vdW-DF2 predicts that Na_Zr (site 1 of 2) in Hf2Zr2NbN5 (space group C2, no. 5) (1 in 6) has a DOS near E_F (about ±0.4 eV) of 0.289 states/eV per atom.

LDA predicts that the (001) surface of orthorhombic CsMnO4 (space group Pnma) (11.9 Å film) has a valence band maximum below the vacuum level of 7.33 eV.

r²SCAN+D3(BJ) gives Sn2PtS6 (space group R-3, no. 148) an electron effective mass of 0.98 m_0.

r2SCAN predicts that W substituting for Nb in YNb2Pd9 (space group P4/mmm) (1 in 8) has a DOS near E_F (about ±0.4 eV) of 0.873 states/eV per atom.

r2SCAN predicts that a (100) slab of CdHg4S2Se3 (space group Imm2, no. 44) (8.5 Å film) has a mean nearest-neighbour distance of 2.551 Å, a slab thickness d between the centres of the outermost atoms of 7.199 Å and a shortest interatomic distance d_min of 2.489 Å.

PBEsol gives Ag3Cu2Al2 (space group R3m) a lowest q = 0 optical phonon frequency ν_opt (minus sign if imaginary) of 40.78 cm^-1.

PBEsol+DMFT gives manganese selenide (space group R-3m, no. 166) (remark: not the ground state) a highest long-lived on-site d-electron moment in the paramagnetic (PM) phase of 4.223 μ_B and a largest instantaneous d-shell magnetic moment of 4.292 μ_B.

PET-OMat-S (machine-learned potential) gives Y2IrNi (space group P21/m, no. 11) an incompressibility of 90 GPa.